crystal, case, functional, remark, result
the gas-phase insertion W(CH3)6 + SiF2 → W(SiF2CH3)(CH3)5, -, ωB97M-V//ωB97X-D3(BJ), this method missed its lab check on transition metals' reaction enthalpies, 298 K reaction enthalpy -200.2 kJ mol⁻¹; reaction Gibbs energy ΔrG at 100 °C and 1 bar -136.6 kJ mol⁻¹; reaction Gibbs energy ΔrG at 200 °C and 1 bar -118.9 kJ mol⁻¹; reaction Gibbs energy ΔrG at 300 °C and 1 bar -101.4 kJ mol⁻¹; reaction Gibbs energy ΔrG at 400 °C and 1 bar -83.9 kJ mol⁻¹
gas-phase protolysis Pt(CH3)Cp(OH)2 + H2O → PtCp(OH)3 + CH4, -, ωB97M-V//ωB97X-D3(BJ), this method missed its lab check on transition metals' reaction enthalpies, 298 K reaction enthalpy 30.6 kJ mol⁻¹; reaction Gibbs energy ΔrG at 100 °C and 1 bar 37.7 kJ mol⁻¹; reaction Gibbs energy ΔrG at 200 °C and 1 bar 39.4 kJ mol⁻¹; reaction Gibbs energy ΔrG at 300 °C and 1 bar 41.3 kJ mol⁻¹; reaction Gibbs energy ΔrG at 400 °C and 1 bar 43.2 kJ mol⁻¹
the gas-phase ligand exchange Al(CH3)F2 + Al(CH3)3 → Al(CH3)2F + Al(CH3)2F, -, ωB97M-V//ωB97X-D3(BJ), not checked against measurements, 298 K reaction enthalpy -13.8 kJ mol⁻¹; reaction Gibbs energy ΔrG at 100 °C and 1 bar -20.7 kJ mol⁻¹; reaction Gibbs energy ΔrG at 200 °C and 1 bar -22.5 kJ mol⁻¹; reaction Gibbs energy ΔrG at 300 °C and 1 bar -24.3 kJ mol⁻¹; reaction Gibbs energy ΔrG at 400 °C and 1 bar -26.1 kJ mol⁻¹
gas-phase ligand-exchange reaction NbHCl4 + SiH4 → NbH2Cl3 + SiH3Cl, -, PW6B95-D3(BJ)//ωB97X-D3(BJ), not checked against measurements, 298 K reaction enthalpy 48.8 kJ mol⁻¹
the gas-phase protolysis Rh(CH2CHCHCH2)Cp + CH3C(O)OH → Rh(CH2CHCHCH2)(CH3C(O)O) + CpH, -, ωB97M-V//ωB97X-D3(BJ), this method missed its lab check on transition metals' reaction enthalpies, 298 K reaction enthalpy 93.7 kJ mol⁻¹; reaction Gibbs energy ΔrG at 100 °C and 1 bar 91.2 kJ mol⁻¹; reaction Gibbs energy ΔrG at 200 °C and 1 bar 91.0 kJ mol⁻¹; reaction Gibbs energy ΔrG at 300 °C and 1 bar 90.8 kJ mol⁻¹; reaction Gibbs energy ΔrG at 400 °C and 1 bar 90.8 kJ mol⁻¹
reaction of Ni(CH3O)Cl with CH3OH to form Ni(CH3O)2 and HCl in the gas phase, -, CCSD(T)//ωB97X-D3(BJ), the same calculation in ωB97M-V missed its lab check on transition metals' reaction enthalpies; a large T1 diagnostic, 298 K reaction enthalpy 67.4 kJ mol⁻¹
reaction of ScCl3 with HBr to form ScBrCl2 and HCl in the gas phase, -, CCSD(T)//ωB97X-D3(BJ), the same calculation in ωB97M-V missed its lab check on transition metals' reaction enthalpies, 298 K reaction enthalpy -2.5 kJ mol⁻¹
gas-phase reaction of Rh(C2H4)(acac) with GeH4 to give RhH(C2H4)(GeH3)(acac), acac: acetylacetonate, ωB97M-V//ωB97X-D3(BJ), this method missed its lab check on transition metals' reaction enthalpies; the bond is only partly broken in the product, 298 K reaction enthalpy -135.6 kJ mol⁻¹; reaction Gibbs energy ΔrG at 100 °C and 1 bar -79.9 kJ mol⁻¹; reaction Gibbs energy ΔrG at 200 °C and 1 bar -64.6 kJ mol⁻¹; reaction Gibbs energy ΔrG at 300 °C and 1 bar -49.5 kJ mol⁻¹; reaction Gibbs energy ΔrG at 400 °C and 1 bar -34.5 kJ mol⁻¹
gas-phase ligand-exchange reaction W(CH3)6 + SiH2Cl2 → W(CH3)5Cl + SiH2ClCH3, -, PW6B95-D3(BJ)//ωB97X-D3(BJ), not checked against measurements, 298 K reaction enthalpy -70.3 kJ mol⁻¹
gas-phase ligand-exchange reaction BCl2CH2CH3 + Zn(C2H5)2 → BCl(CH2CH3)2 + Zn(C2H5)Cl, -, ωB97M-V//ωB97X-D3(BJ), not checked against measurements, 298 K reaction enthalpy -94.8 kJ mol⁻¹; reaction Gibbs energy ΔrG at 100 °C and 1 bar -91.0 kJ mol⁻¹; reaction Gibbs energy ΔrG at 200 °C and 1 bar -90.0 kJ mol⁻¹; reaction Gibbs energy ΔrG at 300 °C and 1 bar -89.0 kJ mol⁻¹; reaction Gibbs energy ΔrG at 400 °C and 1 bar -88.0 kJ mol⁻¹
gas-phase ligand-exchange reaction ScCl3 + GeH4 → ScHCl2 + GeH3Cl, -, PBE0-D3(BJ)//ωB97X-D3(BJ), not checked against measurements, 298 K reaction enthalpy 155.7 kJ mol⁻¹
the gas-phase oxidative addition Ir(Me-amd)(CO)2 + N2H4 → Ir(Me-amd)(NH2)2(CO)2, "Me-amd: N,N'-dimethylacetamidinate", r2SCAN-D4//ωB97X-D3(BJ), the same calculation in ωB97M-V missed its lab check on transition metals' reaction enthalpies, 298 K reaction enthalpy -71.2 kJ mol⁻¹
gas-phase reaction Hf(CH3)2Cp2 + Si(OH)(OSiH3)3 → Hf(CH3)2Cp(OH) + Si(OSiH3)3(cyclo[CHCHCHCHCH]), second reactant: a molecular model of a lone silanol; surface modeled: silica, PW6B95-D3(BJ)//ωB97X-D3(BJ), not checked against measurements, 298 K reaction enthalpy 110.3 kJ mol⁻¹
gas-phase reaction of Co(CH2CHCH2)(CO)2 with NH3 giving the oxidative-addition product CoH(CH2CHCH2)(NH2)(CO)2, -, PW6B95-D3(BJ)//ωB97X-D3(BJ), "the same calculation in ωB97M-V missed its lab check on transition metals' reaction enthalpies; a species has a lower, rearranged form; the path may end in a higher isomer of the product", 298 K reaction enthalpy 108.8 kJ mol⁻¹
the gas-phase protolysis TiCpCl3 + HCl → TiCl4 + CpH, -, PBE0-D3(BJ)//ωB97X-D3(BJ), the same calculation in ωB97M-V missed its lab check on transition metals' reaction enthalpies, 298 K reaction enthalpy 31.4 kJ mol⁻¹
the gas-phase protolysis Ru(CH3)Cp(CO)2 + HCl → Ru(CH3)Cl(CO)2 + CpH, -, PBE0-D3(BJ)//ωB97X-D3(BJ), the same calculation in ωB97M-V missed its lab check on transition metals' reaction enthalpies, 298 K reaction enthalpy 110.6 kJ mol⁻¹
reaction of MoCl4 with PH3 to form Mo(PH2)Cl3 and HCl in the gas phase, -, PBE0-D3(BJ)//ωB97X-D3(BJ), the same calculation in ωB97M-V missed its lab check on transition metals' reaction enthalpies, 298 K reaction enthalpy 57.3 kJ mol⁻¹
"gas-phase reaction of the precursor Rh(hfac)(CO)2 with the co-reactant CH3OH, giving RhH(CH3O)(hfac)(CO)2 by oxidative addition", hfac: hexafluoroacetylacetonate, ωB97M-V//ωB97X-D3(BJ), "this method missed its lab check on transition metals' reaction enthalpies; a species has a lower, rearranged form", 298 K reaction enthalpy 99.3 kJ mol⁻¹; reaction Gibbs energy ΔrG at 100 °C and 1 bar 161.7 kJ mol⁻¹; reaction Gibbs energy ΔrG at 200 °C and 1 bar 178.8 kJ mol⁻¹; reaction Gibbs energy ΔrG at 300 °C and 1 bar 195.8 kJ mol⁻¹; reaction Gibbs energy ΔrG at 400 °C and 1 bar 212.7 kJ mol⁻¹
reaction of B(CH3)3 with CH3SH to form B(CH3)2(SCH3) and CH4 in the gas phase, -, PW6B95-D3(BJ)//ωB97X-D3(BJ), -, 298 K reaction enthalpy -94.1 kJ mol⁻¹
gas-phase ligand-exchange reaction MoOF4 + BCl3 → MoOClF3 + BCl2F, -, r2SCAN-D4//ωB97X-D3(BJ), not checked against measurements, 298 K reaction enthalpy -40.7 kJ mol⁻¹
the gas-phase oxidative addition IrH(PF3)3 + HCl → IrH2Cl(PF3)3, -, PBE0-D3(BJ)//ωB97X-D3(BJ), the same calculation in ωB97M-V missed its lab check on transition metals' reaction enthalpies, 298 K reaction enthalpy -114.8 kJ mol⁻¹
reaction of TiCl4 with HBr to form TiBrCl3 and HCl in the gas phase, -, CCSD(T)//ωB97X-D3(BJ), the same calculation in ωB97M-V missed its lab check on transition metals' reaction enthalpies, 298 K reaction enthalpy -3.3 kJ mol⁻¹
reaction of GeCl3F with HF to form GeCl2F2 and HCl in the gas phase, -, ωB97M-V//ωB97X-D3(BJ), -, 298 K reaction enthalpy 3.2 kJ mol⁻¹; reaction Gibbs energy ΔrG at 100 °C and 1 bar 1.0 kJ mol⁻¹; reaction Gibbs energy ΔrG at 200 °C and 1 bar 0.4 kJ mol⁻¹; reaction Gibbs energy ΔrG at 300 °C and 1 bar -0.2 kJ mol⁻¹; reaction Gibbs energy ΔrG at 400 °C and 1 bar -0.7 kJ mol⁻¹
gas-phase ligand exchange Ti(CH3)2Cp2 + Zn(C2H5)2 → Ti(C2H5)(CH3)Cp2 + Zn(C2H5)(CH3), -, r2SCAN-D4//ωB97X-D3(BJ), not checked against measurements, 298 K reaction enthalpy -7.0 kJ mol⁻¹
reaction of MoCl3F3 with HCl to form MoCl4F2 and HF in the gas phase, -, CCSD(T)//ωB97X-D3(BJ), the same calculation in ωB97M-V missed its lab check on transition metals' reaction enthalpies, 298 K reaction enthalpy 12.8 kJ mol⁻¹
reaction of GeCl4 with HN(CH3)2 to form GeCl3N(CH3)2 and HCl in the gas phase, -, CCSD(T)//ωB97X-D3(BJ), -, 298 K reaction enthalpy 20.1 kJ mol⁻¹
reaction of BI2CH3 with HI to form BI3 and CH4 in the gas phase, -, ωB97M-V//ωB97X-D3(BJ), -, 298 K reaction enthalpy -33.7 kJ mol⁻¹; reaction Gibbs energy ΔrG at 100 °C and 1 bar -24.3 kJ mol⁻¹; reaction Gibbs energy ΔrG at 200 °C and 1 bar -21.7 kJ mol⁻¹; reaction Gibbs energy ΔrG at 300 °C and 1 bar -18.9 kJ mol⁻¹; reaction Gibbs energy ΔrG at 400 °C and 1 bar -16.0 kJ mol⁻¹
gas-phase insertion Pt(CH3)3Cp + SiHCl → Pt(SiHClCH3)(CH3)2Cp, -, PW6B95-D3(BJ)//ωB97X-D3(BJ), the same calculation in ωB97M-V missed its lab check on transition metals' reaction enthalpies, 298 K reaction enthalpy -334.5 kJ mol⁻¹
gas-phase ligand-exchange reaction WOF4 + SiCl(CH3)3 → WOClF3 + SiF(CH3)3, -, ωB97M-V//ωB97X-D3(BJ), not checked against measurements, 298 K reaction enthalpy -11.9 kJ mol⁻¹; reaction Gibbs energy ΔrG at 100 °C and 1 bar -16.5 kJ mol⁻¹; reaction Gibbs energy ΔrG at 200 °C and 1 bar -17.6 kJ mol⁻¹; reaction Gibbs energy ΔrG at 300 °C and 1 bar -18.7 kJ mol⁻¹; reaction Gibbs energy ΔrG at 400 °C and 1 bar -19.8 kJ mol⁻¹
gas-phase protolysis Ni(EtCp)2 + HCOOH → Ni(EtCp)(HCOO) + EtCpH, EtCpH: 1-ethylcyclopentadiene, PW6B95-D3(BJ)//ωB97X-D3(BJ), the same calculation in ωB97M-V missed its lab check on transition metals' reaction enthalpies, 298 K reaction enthalpy 33.5 kJ mol⁻¹
reaction of Sn(OH)Cl3 with H2O to form Sn(OH)2Cl2 and HCl in the gas phase, -, PW6B95-D3(BJ)//ωB97X-D3(BJ), -, 298 K reaction enthalpy 56.4 kJ mol⁻¹
gas-phase ligand exchange MoHCp(CO)3 + AlCl3 → MoCpCl(CO)3 + AlHCl2, -, r2SCAN-D4//ωB97X-D3(BJ), not checked against measurements, 298 K reaction enthalpy 116.7 kJ mol⁻¹